MgB2Se4 (I-4); HSEsol; calculated min. direct gap: 3.41 eV; calculated band gap with SOC: 3.34 eV; crystallographic density D_x: 4.51 g cm⁻³; energy above the lowest-energy combination of other phases: 58 meV per atom
BPd6Sc2 (No. 166); DFT-r2SCAN; ΔE_f: -0.8 eV per atom
Mn2O5Sr2 (No. 55); DFT-r2SCAN; calculated bandgap: 1.6 eV
GeOs5TaTi3 (No. 11); DFT-r2SCAN; net spin moment: 0.0 Bohr magnetons per atom
CuO4Y2 (No. 64), (3 1 0) facet; r2SCAN+U+rVV10; surface energy per unit area: 1.5 J/m^2
Cl12CoCr3 (No. 12); r2SCAN+U+rVV10 (remark: the magnetic order is undecided); net spin moment: 0.6 Bohr magnetons per atom
Au2Ti4N3 (P-3m1), compare: mixture; BEEF-vdW against the same mixture relaxed again; BEEF-vdW energy relative to the mixture of competing phases: 7 meV per atom
Ba16O40OsW7 (No. 8), (2 0 1) facet; DFT-r2SCAN (remark: may be polar); surface energy per unit area: 0.6 J/m^2
B2Fe3 (No. 127); DFT-r2SCAN; ΔE_f: -0.3 eV per atom
BaCu2F2SeSrTe (No. 129); DFT-HSE06; calculated bandgap: 2.2 eV
MnCrHfO7 (R-3); r2SCAN+U+rVV10; ΔE_f: -2.3 eV per atom
Rh6SnU (No. 123); DFT-r2SCAN; incompressibility: 227 GPa
Be2GeO4 (R-3); DFT-HSE06; calculated bandgap: 6.2 eV
N9Si4Ta3 (No. 187); DFT-r2SCAN; shear modulus μ: 84 GPa; Young's modulus E: 201 GPa
CaCdP2S6 (C2); r2SCAN+rVV10; atomic volume: 23 A^3/atom
Co16Fe8SiSn7 (No. 225); DFT-r2SCAN; crystallographic density D_x: 9.00 g cm⁻³; energy above the lowest-energy combination of other phases: 60 meV per atom; E_coh per atom: 4.48 eV per atom; Fermi-level density of states: 0.16 per eV per atom
Ge2Ir (No. 10), (0 0 1) facet; DFT-r2SCAN; WF: 4.2 eV
Ba2Cd2HNd2 (No. 115); r2SCAN+rVV10; ΔE_f: -0.4 eV per atom
HInMoO5 (No. 2), (1 0 0) facet; r2SCAN+rVV10; VBM depth below vacuum (semi-local functional): 9.31 eV; electron affinity χ from a semilocal functional: 5.50 eV
NiPd2Te4 (No. 12); DFT-r2SCAN; atomic volume: 22 A^3/atom
CSi (No. 62); DFT-r2SCAN; shear modulus μ: 193 GPa; Young's modulus E: 449 GPa [experiment: CSi (α (mainly 6H), P63mc): shear modulus = 195 GPa (ceramic, hot-pressed, Al-based sintering aid, ultrasonic wave speeds); CSi (α, P63mc): Young's modulus = 410 GPa (ceramic, sintered)]
AsPSc2 (No. 141), (0 0 1) facet; DFT-r2SCAN; surface energy per unit area: 0.8 J/m^2
CaNi(CO3)2 (R-3), (10-14) surface; r2SCAN+U+rVV10; surface energy per unit area: 0.7 J/m^2
Hf3NiS6 (No. 157), interstitial hydrogen (H(i)); r2SCAN, against HSE06's band edges; donor level below the CBM: 0.21 eV; acceptor level position above E_v: 1.00 eV; depth of the defect's deepest level from the nearer band edge: 0.21 eV; E_f(H_i⁺, E_F = E_VBM): 0.75 eV
As2GeNi2O12Te (No. 149); DFT-HSE06; atomic volume: 10 A^3/atom
Al2Ir (No. 139), (1 1 0) facet; DFT-r2SCAN; WF: 4.6 eV
FeSi-type GaPt; DFT-r2SCAN; crystallographic density D_x: 14.77 g cm⁻³; energy above the lowest-energy combination of other phases: 32 meV per atom; E_coh per atom: 4.94 eV per atom; Fermi-level density of states: 0.21 per eV per atom
SrCu2O4 (I41/a); DFT-HSE06; net spin moment: 0.0 Bohr magnetons per atom
Al5O6 (No. 12); DFT-r2SCAN; calculated bandgap: 0.0 eV
Ba6La3Cu6Ta3O25 (Cmmm); r2SCAN+U; shear modulus μ: 81 GPa; Young's modulus E: 206 GPa
Al3F18KSi2 (No. 164); DFT-r2SCAN; crystallographic density D_x: 2.30 g cm⁻³; energy above the lowest-energy combination of other phases: 37 meV per atom; E_coh per atom: 5.13 eV per atom
KLiNb2O4 (No. 164); DFT-r2SCAN; ΔE_f: -2.5 eV per atom